Simulation summary

Compound  Symmetry  Method  Remark  Result
Ca₄Zr₄S₁₁O  P1, #1  SevenNet-l3i5 (machine-learned potential)  -  Voigt–Reuss–Hill shear modulus 30.61 GPa; E_VRH 79.26 GPa; highest Γ-point phonon frequency of the simulation cell 551.8 cm-1; excess enthalpy over a mechanical mixture of Pnma CaZrO₃ and Pnma CaZrS₃ 36.33 meV atom⁻¹; isotropic Poisson ratio (VRH) 0.295; speed of sound (longitudinal, polycrystalline) 5.562 km s⁻¹
Li₂AlInSe₄  I-4, #82  PET-OMAD-S (machine-learned potential)  -  Voigt–Reuss–Hill shear modulus 14.87 GPa; E_VRH 39.14 GPa; highest Γ-point phonon frequency of the simulation cell 362.7 cm-1; excess enthalpy over a mechanical mixture of I-42d LiInSe₂ and I-42d LiAlSe₂ -0.521 meV atom⁻¹; isotropic Poisson ratio (VRH) 0.316; speed of sound (longitudinal, polycrystalline) 3.708 km s⁻¹
Mg₃Zn₂HgO₆  C2, #5  MACE-MPA-0 (machine-learned potential)  -  Voigt–Reuss–Hill shear modulus 35.79 GPa; E_VRH 96.19 GPa; highest Γ-point phonon frequency of the simulation cell 505.5 cm-1; excess enthalpy over a mechanical mixture of P-4m2 MgZnO₂ and P-4m2 MgHgO₂ 4.377 meV atom⁻¹
ScInGaN₃  P2₁/m, #11  PET-OMAD-S (machine-learned potential)  -  Voigt–Reuss–Hill shear modulus 101.1 GPa; E_VRH 258.8 GPa; isotropic Poisson ratio (VRH) 0.280; speed of sound (longitudinal, polycrystalline) 6.979 km s⁻¹; transverse sound velocity vt of the polycrystalline aggregate 3.857 km s⁻¹; Debye temperature (elastic) 574.3 K
Rb₄MoSeS₃  R3m, #160  PET-OMat-S (machine-learned potential)  -  Voigt–Reuss–Hill shear modulus 6.83 GPa; E_VRH 17.47 GPa; highest Γ-point phonon frequency of the simulation cell 352.4 cm-1; excess enthalpy over a mechanical mixture of P-43m Rb₄MoS₄ and P-43m Rb₄MoSe₄ 0.450 meV atom⁻¹; isotropic Poisson ratio (VRH) 0.280; speed of sound (longitudinal, polycrystalline) 2.645 km s⁻¹
RbKTiCl6  F-43m  PET-MAD-S 1.6 (machine-learned potential)  -  Voigt–Reuss–Hill shear modulus 7.71 GPa; E_VRH 19.74 GPa; highest Γ-point phonon frequency of the simulation cell 327.0 cm-1; isotropic Poisson ratio (VRH) 0.280; speed of sound (longitudinal, polycrystalline) 3.103 km s⁻¹; transverse sound velocity vt of the polycrystalline aggregate 1.715 km s⁻¹
ZnPb₃  Pm-3m, #221  MACE-MPA-0 (machine-learned potential)  -  Voigt–Reuss–Hill shear modulus 7.94 GPa; E_VRH 22.40 GPa; highest Γ-point phonon frequency of the simulation cell 72.63 cm-1; isotropic Poisson ratio (VRH) 0.409; speed of sound (longitudinal, polycrystalline) 2.275 km s⁻¹; transverse sound velocity vt of the polycrystalline aggregate 0.891 km s⁻¹
In4P2AsSb  Pm  PET-OMat-S+D3(BJ) (machine-learned potential)  -  Voigt–Reuss–Hill shear modulus 24.93 GPa; E_VRH 64.67 GPa; isotropic Poisson ratio (VRH) 0.297; Vickers hardness predicted by an empirical model 3.764 GPa; speed of sound (longitudinal, polycrystalline) 4.071 km s⁻¹; transverse sound velocity vt of the polycrystalline aggregate 2.187 km s⁻¹
Al₃AsSb₂  P3m1, #156  MACE-MPA-0 (machine-learned potential)  -  Voigt–Reuss–Hill shear modulus 25.60 GPa; E_VRH 66.83 GPa; elastic stiffness constant C11 90.12 GPa; elastic stiffness constant C12 41.19 GPa; elastic stiffness constant C13 36.20 GPa; elastic stiffness constant C33 107.5 GPa
ordered W₀.₅Mo₀.₅Al₅  P312, #149  EAM (force field)  -  Voigt–Reuss–Hill shear modulus 20.66 GPa; E_VRH 56.36 GPa; elastic stiffness constant C11 106.9 GPa; elastic stiffness constant C12 60.80 GPa; elastic stiffness constant C13 45.21 GPa; elastic stiffness constant C33 106.8 GPa
MnCoAs  P-62m, #189  MACE-MPA-0 (machine-learned potential)  -  Voigt–Reuss–Hill shear modulus 58.66 GPa; E_VRH 154.4 GPa; elastic stiffness constant C11 229.2 GPa; elastic stiffness constant C12 96.55 GPa; elastic stiffness constant C13 102.3 GPa; elastic stiffness constant C33 198.6 GPa
Ti₃InO₆  R3, #146  SevenNet-0 (machine-learned potential)  -  Voigt–Reuss–Hill shear modulus 45.63 GPa; E_VRH 120.1 GPa; highest Γ-point phonon frequency of the simulation cell 505.4 cm-1; excess enthalpy over a mechanical mixture of R-3c In₂O₃ and R-3c Ti₂O₃ 33.92 meV atom⁻¹
zinc zirconate  R3c, #161  DFT (PBEsol)  -  Voigt–Reuss–Hill shear modulus 69.09 GPa; E_VRH 183.1 GPa; elastic stiffness constant C11 289.5 GPa; elastic stiffness constant C12 150.9 GPa; elastic stiffness constant C13 119.2 GPa
Cd3Hg2STe4  Cm  PET-MAD-S 1.6 (machine-learned potential)  -  Voigt–Reuss–Hill shear modulus 12.75 GPa; E_VRH 34.60 GPa; highest Γ-point phonon frequency of the simulation cell 253.7 cm-1; excess enthalpy over a mechanical mixture of Imm2 Hg₅STe₄ and Imm2 Cd₅STe₄ 5.001 meV atom⁻¹; isotropic Poisson ratio (VRH) 0.357; speed of sound (longitudinal, polycrystalline) 2.989 km s⁻¹
Ga₃Al₂As₄Sb  R3m, #160  DFT (PBEsol)  -  Voigt–Reuss–Hill shear modulus 31.53 GPa; E_VRH 81.40 GPa; elastic stiffness constant C11 107.5 GPa; elastic stiffness constant C12 51.68 GPa; elastic stiffness constant C13 33.35 GPa; elastic stiffness constant C33 132.3 GPa
LiAgTaNbTe₆  Cm, #8  PET-OMat-S (machine-learned potential)  -  Voigt–Reuss–Hill shear modulus 16.38 GPa; E_VRH 43.51 GPa; highest Γ-point phonon frequency of the simulation cell 384.5 cm-1; excess enthalpy over a mechanical mixture of C2/m LiAgTa₂Te₆ and C2/m LiAgNb₂Te₆ -0.894 meV atom⁻¹
Ga₂Al₂SiO₈  C2/m, #12  DFT (PBEsol)  -  Voigt–Reuss–Hill shear modulus 90.68 GPa; E_VRH 233.6 GPa; isotropic Poisson ratio (VRH) 0.288; speed of sound (longitudinal, polycrystalline) 8.325 km s⁻¹; transverse sound velocity vt of the polycrystalline aggregate 4.543 km s⁻¹
Cd₄SeS₂Te  Pm, #6  DFT (PBE)  -  Voigt–Reuss–Hill shear modulus 15.41 GPa; E_VRH 41.57 GPa; highest Γ-point phonon frequency of the simulation cell 257.0 cm-1; excess enthalpy over a mechanical mixture of Pmm2 Cd₄S₃Te and Pmm2 Cd₄Se₃Te 0.630 meV atom⁻¹; isotropic Poisson ratio (VRH) 0.348; speed of sound (longitudinal, polycrystalline) 3.604 km s⁻¹
Cd4S3Te  Pmm2  DFT (PBEsol)  -  Voigt–Reuss–Hill shear modulus 16.68 GPa; E_VRH 45.51 GPa; highest Γ-point phonon frequency of the simulation cell 281.9 cm-1; isotropic Poisson ratio (VRH) 0.364; speed of sound (longitudinal, polycrystalline) 3.861 km s⁻¹; transverse sound velocity vt of the polycrystalline aggregate 1.783 km s⁻¹
AlGa₃SbAs₃  R3m, #160  GFN1-xTB (tight binding)  -  Voigt–Reuss–Hill shear modulus 23.78 GPa; E_VRH 62.80 GPa; highest Γ-point phonon frequency of the simulation cell 319.8 cm-1; excess enthalpy over a mechanical mixture of P-43m Al₄SbAs₃ and P-43m Ga₄SbAs₃ -22.80 meV atom⁻¹; isotropic Poisson ratio (VRH) 0.321; Vickers hardness predicted by an empirical model 3.590 GPa
D03 Mg₃Pr  -  DFT (PBE)  not the ground state  Voigt–Reuss–Hill shear modulus 27.44 GPa; E_VRH 66.83 GPa; elastic stiffness constant C11 61.19 GPa; elastic stiffness constant C12 28.61 GPa; elastic stiffness constant C44 38.91 GPa; maximum local spin moment 2.107 μ_B
Fe5Ni  Cmmm  MACE-MPA-0 (machine-learned potential)  -  Voigt–Reuss–Hill shear modulus 80.09 GPa; E_VRH 209.4 GPa; isotropic Poisson ratio (VRH) 0.307; speed of sound (longitudinal, polycrystalline) 6.022 km s⁻¹; transverse sound velocity vt of the polycrystalline aggregate 3.179 km s⁻¹; Debye temperature (elastic) 464.7 K
Cs₂PtClF₅  I4mm, #107  PET-MAD-S 1.6 (machine-learned potential)  -  Voigt–Reuss–Hill shear modulus 7.91 GPa; E_VRH 20.26 GPa; highest Γ-point phonon frequency of the simulation cell 564.6 cm-1; isotropic Poisson ratio (VRH) 0.280; speed of sound (longitudinal, polycrystalline) 2.283 km s⁻¹; transverse sound velocity vt of the polycrystalline aggregate 1.262 km s⁻¹
CoNiPtSi₆  Imm2, #44  PET-OMat-S (machine-learned potential)  -  Voigt–Reuss–Hill shear modulus 42.46 GPa; E_VRH 117.2 GPa; highest Γ-point phonon frequency of the simulation cell 403.6 cm-1; excess enthalpy over a mechanical mixture of Immm CoNi₂Si₆ and Immm CoPt₂Si₆ 4.364 meV atom⁻¹; isotropic Poisson ratio (VRH) 0.380; speed of sound (longitudinal, polycrystalline) 5.896 km s⁻¹